First-principles data

r²SCAN+rVV10 with HSE06 band edges gives orthorhombic Sb₂Se₃(101) covered by orthorhombic ZnSb(100) (remark: this method missed its lab check) a conduction band offset of the film with respect to the substrate of 0.28 eV.
r²SCAN+rVV10 with HSE06 band edges predicts that cubic PbS(100) covered by tetragonal Ba₂SnO₄(001) (remark: this method missed its lab check) has a conduction band offset of the film with respect to the substrate of 1.54 eV.
r²SCAN+rVV10 with HSE06 band edges predicts that tetragonal Bi₂O₂Se(101) covered by cubic Cs₂TeBr₆(111) has a conduction band offset of the film with respect to the substrate of 0.20 eV.
r²SCAN+rVV10 with HSE06 band edges predicts that P4/nmm BiOI(001) on Fddd Ag2SeO4(011) (remark: this method missed its lab check) has a conduction band offset of the film with respect to the substrate of -0.95 eV.
r²SCAN+rVV10 with HSE06 band edges gives rhombohedral Zn₂SiO₄(21-31) covered by rhombohedral Bi₂Te₂S(0001) (remark: this method missed its lab check) a conduction band offset of the film with respect to the substrate of -2.79 eV.
r²SCAN+rVV10 with HSE06 band edges predicts that cubic SrS(100) covered by tetragonal BiOF(001) (remark: this method missed its lab check) has a conduction band offset of the film with respect to the substrate of -1.62 eV.
r²SCAN+rVV10 with HSE06 band edges predicts that rhombohedral KBiS₂(11-20) covered by cubic YN(100) (remark: this method missed its lab check) has a conduction band offset of the film with respect to the substrate of 0.70 eV.
r²SCAN+rVV10 with HSE06 band edges gives orthorhombic PbBr₂(100) covered by tetragonal AlInP₂(112) [zincblende (110)] (remark: this method missed its lab check) a conduction band offset of the film with respect to the substrate of 0.27 eV.
r²SCAN+rVV10 with HSE06 band edges gives cubic PbSe(100) covered by orthorhombic ScAlN₂(010) [wurtzite (10-10)] (remark: this method missed its lab check) a conduction band offset of the film with respect to the substrate of 2.78 eV.
r²SCAN+rVV10 with HSE06 band edges gives rhombohedral GeSb₂Te₄(0001) covered by rhombohedral RbSmO₂(0001) (remark: 4f levels left out; this method missed its lab check) a conduction band offset of the film with respect to the substrate of 4.28 eV.
r²SCAN+rVV10 with HSE06 band edges gives P21/m HfSe3(001) on R-3m GeSb2Te4(0001) (remark: this method missed its lab check) a conduction band offset of the film with respect to the substrate of -0.05 eV.
r²SCAN+rVV10 with HSE06 band edges predicts that cubic PtP₂(100) covered by tetragonal PbBrF(001) (remark: this method missed its lab check) has a conduction band offset of the film with respect to the substrate of -0.06 eV.
r²SCAN+rVV10 with HSE06 band edges predicts that orthorhombic CaBr₂(100) covered by rhombohedral GeSb₂Te₄(0001) (remark: this method missed its lab check) has a conduction band offset of the film with respect to the substrate of -1.81 eV.
r²SCAN+rVV10 with HSE06 band edges gives orthorhombic Ag₂GeS₃(010) covered by cubic PbSe(100) (remark: this method missed its lab check) a conduction band offset of the film with respect to the substrate of -0.60 eV.
r²SCAN+rVV10 with HSE06 band edges predicts that cubic CsPbF₃(110) covered by tetragonal Pb₂ZrTiO₆(100) [perovskite (110)] has a conduction band offset of the film with respect to the substrate of 0.14 eV.
r²SCAN+rVV10 with HSE06 band edges predicts that P31c Ge3N4(10-10) on I4/mmm Bi2O2Se(103) (remark: this method missed its lab check) has a conduction band offset of the film with respect to the substrate of 2.71 eV.
r²SCAN+rVV10 with HSE06 band edges gives cubic PbTe(110) covered by rhombohedral BaTiO₃(11-20) (remark: this method missed its lab check) a conduction band offset of the film with respect to the substrate of 0.73 eV.
r²SCAN+rVV10 with HSE06 band edges predicts that orthorhombic MgB₇(010) covered by tetragonal Bi₂O₂Se(103) (remark: this method missed its lab check) has a conduction band offset of the film with respect to the substrate of -1.49 eV.
r²SCAN+rVV10 with HSE06 band edges gives I-42d AgAlSe2(101) on I-42d MgGeAs2(101), fit 2 (remark: this method missed its lab check) a conduction band offset of the film with respect to the substrate of -0.05 eV.
r²SCAN+rVV10 with HSE06 band edges gives P63mc ZnS(10-10) on I4/mmm Bi2O2Se(101) a conduction band offset of the film with respect to the substrate of 1.58 eV.
r²SCAN+rVV10 with HSE06 band edges predicts that cubic PbSe(111) covered by trigonal La₂O₃(0001) (remark: this method missed its lab check) has a conduction band offset of the film with respect to the substrate of 2.09 eV.
r²SCAN+rVV10 with HSE06 band edges gives cubic InSb(110) covered by tetragonal MgF₂(110) (remark: this method missed its lab check) a conduction band offset of the film with respect to the substrate of 3.22 eV.
r²SCAN+rVV10 with HSE06 band edges gives cubic Li₃NbO₄(110) covered by cubic PbF₂(110) (remark: this method missed its lab check) a conduction band offset of the film with respect to the substrate of -0.53 eV.
r²SCAN+rVV10 with HSE06 band edges predicts that F-43m SiGe(110) on I-42d CuAlSe2(110) (remark: not checked against measurements) has a conduction band offset of the film with respect to the substrate of -0.17 eV.